DFT results

V₂MgO₄ in I4₁/amd, at 5 GPa / DFT (r2SCAN) / lattice constant a: 5.809 Å / lattice constant c: 8.511 Å / density: 4.399 g/cm³ / mean distance to the nearest neighbour: 1.947 Å / shortest distance from O to its first shell of neighbours: 1.928 Å / longest distance from O to its first shell of neighbours: 2.036 Å [experiment: V2MgO4 (magnesiocoulsonite, spinel, Fd-3m) at ambient pressure: density 4.31 g/cm³ (natural mineral)]
AgCdInSe3 in Cm, Cm order with 57% unlike pairs / SevenNet-l3i5+D3(BJ) (machine-learned potential) / energy of formation: -0.4 eV per atom
CoRb₃H₆ in Fm-3m, at 3 GPa / DFT-PBEsol / onset of strong absorption (10 per μm): 3.937 eV / reflectance at 589 nm: 12.88 % / refractive index at 589 nm: 2.119 / extinction coefficient at 589 nm: 0.000 / refractive index at 193 nm: 1.600 / extinction coefficient at 193 nm: 0.717
Ga₄Ti₂Hf in Immm / HISS / volume: 16 Å³ per atom
RhCrF₆ in P-31c / MACE-MPA-0 (machine-learned potential) / bulk modulus: 57 GPa
GaBNAs in Pmm2 / DFT (r2SCAN) / density: 5.177 g/cm³ / mean distance to the nearest neighbour: 1.826 Å / lattice constant a: 2.585 Å / lattice constant b: 3.478 Å / lattice constant c: 6.047 Å / mean distance from the N site to its 4 nearest neighbours: 1.807 Å
CuFeCl3Br in P1 / DFT (r2SCAN) / net moment: 0.0 μB per atom
NiPdPtMn in P2/m / r2SCAN+rVV10 / calculated band gap: 0.0 eV
CuAl2-type iron digermanide, +2% uniaxial strain along [100] / MACE-MPA-0 (machine-learned potential) / volume: 15 Å³ per atom
SnCd₂GeP₃As in Pm / MACE-MPA-0 (machine-learned potential) / energy of formation: -0.1 eV per atom
Ga₇Ti in Fm-3m, -0.5% biaxial strain in the (001) plane / MACE-MPA-0 (machine-learned potential) / volume: 17 Å³ per atom
LuSbO₄ in I4₁/a / DFT (r2SCAN) / volume: 12 Å³ per atom
delta-tungsten monocarbide, +3% uniaxial strain along [11-20], other dimensions held / PET-OMat-S (machine-learned potential) / energy relative to the unstrained cell: 18.99 meV/atom / uniaxial stress, positive in tension: 18.66 GPa
YPt5As in P4/mmm / PET-OMat-S (machine-learned potential) / volume: 17 Å³ per atom
Be₄MgSSe₄ in R3m, +1% biaxial strain in the (10-10) plane / EV93 / hole mass (harmonic mean over directions): 0.680 m_e
Zr4Mn2Ir4NiPtAl4 in I-42m / DFT (r2SCAN) / density: 10.91 g/cm³ / mean distance to the nearest neighbour: 2.682 Å / lattice constant a: 6.219 Å / lattice constant c: 12.63 Å / mean distance from the Zr site to its 14 nearest neighbours: 2.887 Å
Y₃PS₂ in C2/c / DFT-PBEsol / density of states within about 0.4 eV of the Fermi level: 0.354 states/eV per atom / energy relative to the Immm order: 0.098 meV/atom
TaV₈ in I4/mmm, -0.75% biaxial strain in the (001) plane / DFT-PBEsol / volume: 14 Å³ per atom
Pb₅Se₂I₆ in C2/m / r2SCAN+rVV10 / energy of formation: -0.9 eV per atom
Ga₅RuU in P4/mmm / PET-OMat-S (machine-learned potential) / volume: 18 Å³ per atom
MgHgMn2Te4 in R3m / DFT (LDA) (remark: not the ground state) / net moment: 1.2 μB per atom
Pd₂S in P6₃/mmc / hybrid DFT (HSE06) / volume: 16 Å³ per atom
NiGe4 in P3121 / DFT-PBEsol / volume: 16 Å³ per atom
NbGeO₄ in I-4, on the lattice of VGeO4 / DFT (r2SCAN) (remark: doubtful: two programs disagree under PBEsol) / mean distance from the Nb site to its 4 nearest neighbours: 1.888 Å